Computed values

Formula  Case  Method  Remark  Result
bare rutile TiO2(110)  etch step *TiCl + HCl(g) → *TiCl-Cl + H (on 1 O) (HCl splitting its H-Cl bond; once the site has reacted with 1 HCl), 1.15 nm² cell  r²SCAN+rVV10  sensitive to the slab's thickness  ZPE correction to the adsorption energy before reaction 0.03 eV
AlN(10-10) clean surface  reaction Al(CH3)3(g) → Al(CH3)2* + CH3* (dissociative adsorption; Al(CH3)2 goes to the N atom and CH3 to the Al atom) at two top atoms that face each other across a trough (bare Al and bare N), 1.23 nm² cell  r²SCAN+rVV10  -  ZPE correction to the adsorption energy of the unreacted adsorbed state 0.02 eV; ZPE correction to the reaction energy, separated reactants → product 0.01 eV
amorphous SiO2 with a free OH density of 1.4 nm⁻²  etch step (*O)3Si(OH) + H2O(g) → (*O)2Si(OH)2 + *OH (H2O breaking the Si-O back bond, with a neighbouring group of the surface as the proton's relay), at the Si that starts bonded to O at 1.62, O at 1.64, O at 1.64 and O at 1.66 Å, whose 1.64 Å bond breaks, 1.45 nm² cell  r²SCAN+rVV10  one patch of a glass that a learned potential made; one site of one small amorphous model; the surface is metastable, as it has a lower form  zero-point energy correction to the adsorption energy prior to reaction 0.14 eV
bare WO3(001) in the monoclinic phase  reaction HfCl4 → HfCl3* + Cl* (dissociative adsorption), 1.08 nm² cell  r²SCAN+rVV10  -  ZPE correction to the adsorption energy of the unreacted adsorbed state 0.03 eV; ZPE correction to the reaction energy, separated reactants → product 0.05 eV
monoclinic HfO2(-111) hydroxylated to 2.3 terminal OH/nm² and 2.3 bridging OH/nm²  reaction O-H* + SiI4 → O-SiI3* + HI (first ligand exchange), 1.31 nm² cell  r²SCAN+rVV10  includes a rearrangement of the surface; the reference surface relaxed to a lower form; the surface rearranged as it relaxed  ZPE correction to the pre-reaction adsorption energy -0.01 eV
H-covered 4H-SiC(0001) with bilayer steps, apart from the reacting sites  reaction Al(CH3)3(g) → Al(CH3)2* + CH3* (dissociative adsorption; Al(CH3)2 goes to the C atom and CH3 to the Si atom) at an atom of a step's edge and a top atom bonded to it (bare C and bare Si), 2.62 nm² cell  r²SCAN+rVV10  -  ZPE correction to the adsorption energy of the unreacted adsorbed state 0.01 eV
mixed NH2- and H-terminated Si(100)-(2×1), one of each on every dimer, NH2 all on one side of the dimer row  reaction N-H* + SiH2Cl2 → N-SiH2Cl* + HCl (first ligand exchange), 1.18 nm² cell  r²SCAN+rVV10  -  ZPE correction to the adsorption energy of the unreacted adsorbed state 0.04 eV
β-Si3N4(0001) slab with 6.0 NH2 and 6.0 NH surface sites per nm²  reaction N-H* + AlBr3 → N-AlBr2* + HBr (first ligand exchange), 1.50 nm² cell  r²SCAN+rVV10  -  ZPE correction to the pre-reaction adsorption energy 0.06 eV; change in zero-point energy from isolated reactants to isolated products -0.14 eV
bare GaAs(110) with an in-plane strain of +1.5%  reaction Ga(CH3)3(g) → Ga(CH3)2* + CH3* (dissociative adsorption; Ga(CH3)2 goes to the As atom and CH3 to the Ga atom) at two bonded surface atoms (bare Ga and bare As), 1.39 nm² cell  r²SCAN+rVV10  -  ZPE correction to the adsorption energy of the unreacted adsorbed state 0.03 eV; ZPE correction to the reaction energy, separated reactants → product 0.05 eV
MgF2(110)  ligand transfer F* + SnCl4 → Cl* + SnFCl3, which hands Cl to a top Mg atom (originally bonded to 5 F), 1.58 nm² cell  r²SCAN+rVV10  -  ZPE correction to the adsorption energy before reaction 0.03 eV
hydroxylated α-Al2O3(0001), with 15.3 bridging OH per nm²  reaction O-H* + Fe(iPr-amd)2 → O-Fe(iPr-amd)* + HiPr-amd (first ligand exchange; iPr-amd = N,N'-diisopropylacetamidinato), 1.37 nm² cell  r²SCAN+rVV10  -  ZPE correction to the adsorption energy of the unreacted adsorbed state -0.01 eV; zero-point vibrational energy (ZPVE) correction to the reaction energy between separated reactants and separated products 0.02 eV
bare GaSb(110)  etch step *GaCl + HCl(g) → *GaCl-Cl + H (on 1 Sb) (HCl splitting its H-Cl bond; once the site has reacted with 1 HCl), 1.58 nm² cell  r²SCAN+rVV10  -  zero-point energy correction to the adsorption energy prior to reaction 0.04 eV
mono-H-terminated Ge(111), one H per top-layer Ge  etch step (*Ge)GeBr3 + Br(g) → *Ge• + GeBr4(g) (Br• breaking the last Ge-Ge back bond; once the site has reacted with 2 HBr), 1.25 nm² cell  r²SCAN+rVV10  without the halogen atom's spin-orbit coupling  ZPE correction to the adsorption energy before reaction 0.01 eV; zero-point vibrational energy correction to the overall reaction energy, separated reactants to separated products 0.00 eV
CuCl2 (001)  ligand transfer Cl* + Sn(acac)2 → acac* + SnCl(acac), which hands acac to a top Cu atom (originally bonded to 4 Cl), 1.67 nm² cell  r²SCAN+rVV10  a lower magnetic state may exist; its electronic state is in doubt; the gas is oxidised by the surface as it binds  ZPE correction to the adsorption energy before reaction 0.01 eV
bare InP(110) surface  etch step COF2(g) → COF (on 1 P) + F (on 1 In) (COF2 breaking its C-F bond), 1.47 nm² cell  r²SCAN+rVV10  the adsorbed state is a chemically bound adduct; the path starts from an adduct  ZPE correction to the adsorption energy before reaction -0.01 eV
bare monoclinic ZrO2(-111)  reaction SiH(NMe2)3 → SiH(NMe2)2* + NMe2* (dissociative adsorption), 1.33 nm² cell  r²SCAN+rVV10  -  ZPE correction to the pre-reaction adsorption energy -0.01 eV; ZPE correction to the reaction energy, separated reactants to product 0.01 eV
bare Cu(111) surface  reaction MoF6 → MoF5* + F* (dissociative adsorption), 0.88 nm² cell  r²SCAN+rVV10  -  ZPE correction to the adsorption energy of the unreacted adsorbed state -0.03 eV
LiF (100)  ligand transfer F* + BCl3 → Cl* + BFCl2, which hands Cl to a top Li atom (originally bonded to 5 F), 1.18 nm² cell  r²SCAN+rVV10  -  ZPE correction to the adsorption energy before reaction 0.03 eV; zero-point vibrational energy correction to the overall reaction energy, separated reactants to separated products 0.02 eV
GaN(0001), with three Cl for every four top Ga atoms  etch step *GaCl + HF(g) → *GaCl-F + H (on 1 N) (HF splitting its H-F bond), at a site where one Ga atom starts bonded to N at 1.94, N at 1.95, N at 1.97, Cl at 2.17 Å, 1.05 nm² cell  r²SCAN+rVV10  the polar slab has an unscreened field  ZPE correction to the adsorption energy before reaction 0.06 eV; ZPE correction to the reaction energy (separated reactants → product) 0.13 eV
wurtzite-structured ZnO(10-10) with no adsorbates  reaction SiH2(NEt2)2 → SiH2(NEt2)* + NEt2* (dissociative adsorption), 1.34 nm² cell  r²SCAN+rVV10  -  ZPE correction to the adsorption energy of the unreacted adsorbed state 0.01 eV; ZPE correction to the reaction energy, separated reactants → product -0.06 eV